First-principles data

compound, symmetry, system, method, remark, result
monoclinic Na5BiO5, C2/m, -, r2SCAN meta-GGA, -, volume per atom 13.7 Å3/atom
CHF3, P63, at 3 GPa, rVV10, -, volume per atom 9.8 Å3/atom
cubic Cr6AlP, Pm-3, -, SevenNet-l3i5 (machine-learned potential), -, E_form -0.35 eV per atom
orthorhombic Hf3InO, Cmcm, +1.5% equibiaxial strain in (001), r2SCAN meta-GGA, -, unit-cell edge length a 3.313 Å; b 11.66 Å; lattice constant c 9.242 Å; ρ 12.39 g/cm3; mean nearest-neighbor separation 2.393 Å; minimum first-shell distance around In 2.937 Å
boron oxide-I, -, relaxed from P31, PBE0, doubtful: it includes the strain energy of another functional's geometry, structural energy difference relative to the P3121 form -0.11 meV/atom
tetragonal NaFeP, P4/nmm, at 1.5 GPa, r2SCAN meta-GGA, -, volume per atom 15.4 Å3/atom
trigonal InGa5AsSb5, P3m1, -, SevenNet-l3i5 (machine-learned potential), -, E_form -0.16 eV per atom
Ga3AlPAs3, Pmm2, -, r2SCANh, -, computed bandgap energy 1.99 eV